DFT results

## KAlS2 (R-3m)
hybrid DFT (HSE06) results
ΔE_f: -1.3 eV atom⁻¹

## zincblende aluminium antimonide, -0.75% equibiaxial strain in (110)
hybrid DFT (HSE06) results
calculated minimum direct band gap: 2.285 eV
measured: AlSb (F-43m): smallest direct gap 2.22 eV (single crystal, 300 K, p-type, electroreflectance)

## Sc4Ru (I4/m)
DFT (r2SCAN) results
density of states within about 0.2 eV of the Fermi energy: 1.014 states/eV per atom

## InAl5N6 (P31m)
PET-OMAD-S+D3(BJ) (machine-learned potential) results
volume per atom: 11 Å3/atom

## AgCuGeHgTe4 (I-4)
HSEsol results
volume per atom: 29 Å3/atom

## ordered HgS0.25Se0.5Te0.25 (Cmmm)
DFT (r2SCAN) results
θ_D from elastic constants: 150.4 K

## Bi2Sb2S2TeSe3 (Cm)
optB86b-vdW results
effective mass of electrons: 0.42 m_e

## hexagonal barium dibromide, uniaxially strained by -3% along [1-100]
PET-OMat-S+D3(BJ) (machine-learned potential) results
E(ε) − E(0): 2.974 meV per atom
axial stress under uniaxial loading (tensile positive): -0.933 GPa

## magnesium orthostannate (Mg2SnO4) (Imma)
DFT-PBEsol results
remark: without LO-TO splitting
ω_max(Γ): 711 1/cm

## MoNiTi (I4mm)
SevenNet-0 (machine-learned potential) results
remark: without LO-TO splitting
ω_max(Γ): 195 1/cm

## Ba2MgAl2As4 (C2/m)
HSE03 results
calculated energy gap: 0.7 eV

## Pb4GeSn3 (Cmm2), +2.4% uniaxial strain along [001]
PET-MAD-S 1.6 (machine-learned potential) results
lowest zone-center optical phonon frequency (negative if imaginary): 24.00 1/cm